Simulation summary

GAM predicts that Al3BAs4 (Cm, monoclinic) has a ΘD (elastic) of 432.1 K. DFT (PBEsol) predicts that Ag2RhSr4 (C2/m, monoclinic) has a ΘD (elastic) of 163.6 K. DFT (PBEsol) gives NbTiSi4 (C2/m, monoclinic) a ΘD (elastic) of 610.8 K. PET-OMAD-S (machine-learned potential) predicts that TaAg6Pt2 (Immm) has a ΘD (elastic) of 236.3 K. DFT (PBEsol) gives LaCa3Ge2 (Pmc2_1, orthorhombic) a ΘD (elastic) of 248.1 K. EAM (force field) gives Al5NiCoTi4 (Pm, monoclinic) (remark: doubtful: it relaxed to a cell whose proportions differ from the given one's by over 8%) a ΘD (elastic) of 337.9 K. PET-OMat-S (machine-learned potential) gives PuLa2B6C3 (R-3m, rhombohedral) (remark: not the ground state) a ΘD (elastic) of 534.5 K. PET-MAD-S 1.6 (machine-learned potential) gives FrNa2LiCu2P2 (C2/m) a ΘD (elastic) of 226.6 K. DFT (PBEsol) predicts that MoTa2HfC4 (C2/m, monoclinic) has a ΘD (elastic) of 592.7 K. MACE-MPA-0 (machine-learned potential) gives Ag3Ni5 (Fmmm, orthorhombic) a ΘD (elastic) of 326.2 K. r2SCAN meta-GGA gives WNb2Si6 (C222, orthorhombic) a ΘD (elastic) of 647.5 K. DFT (PBEsol) predicts that BiZrHf (Pnma, orthorhombic) has a ΘD (elastic) of 222.5 K.